Computed values

* first transition state in the aqueous cleavage of the Ti-N bond of TiF3-NHTi(OH)3 (a cluster model of the oxidised surface of a nitride of Ti) by HF with H3O⁺, 3 further explicit waters, etchant at 1 mol/L, its parts already together, a path on which the metal first binds the new group; at this point: Ti-F forms: B3LYP-D4/C-PCM Ti(central)–N(leaving) bond length 2.140 Å, magnitude of the imaginary wavenumber 82 cm^-1, forming Ti–F bond distance 2.945 Å, ∠(forming bond, bond to LG) 94 deg